First-principles data

| formula | symmetry | case | method | result |
|---|---|---|---|---|
| B6Mn23 | Fm-3m | - | r2SCAN meta-GGA | formation energy -0.2 eV per atom |
| AlGa2Ti | I4/mmm | - | r2SCAN meta-GGA | volume 15 Å³ per atom |
| Al2CoLa3O9 | P-3m1 | - | r2SCAN+U | electrons per atom (filled shells, Al 3p) 0.6; band centre from the valence band top (filled shells, Al 3p) -4.19 eV; electrons per atom (filled shells, O 2p) 5.0; band centre from the valence band top (filled shells, O 2p) -2.38 eV |
| In2SnBr6 | R3 | 119Sn Mössbauer spectrum | r2SCAN+rVV10 | isomer shift against CaSnO3 or SnO2 (Sn) 3.93 mm/s; quadrupole splitting (Sn) 0.67 mm/s; field gradient Vzz (Sn) -8.10 ×10²¹ V/m²; field gradient's asymmetry (Sn) 0.00 |